Calculated properties

1. tetragonal TiTaRuAl in P4mm, no. 99: LDA+SOC density of states within about 0.2 eV of the Fermi energy 1.081 states/eV per atom, average v_F 2.491 10⁵ m/s
2. Ru2GeTa in P4/mmm: DFT-PBEsol (remark: doubtful) density of states within about 0.2 eV of the Fermi energy 0.981 states/eV per atom, average v_F 2.568 10⁵ m/s, Drude ħω_p (rms average over x, y and z) 4.274 eV, ħω_p,ab 4.954 eV, intraband plasma frequency ω_p (E ∥ c) 2.390 eV, c-axis resistivity–mean free path product 27.68 10⁻¹⁶ Ω m²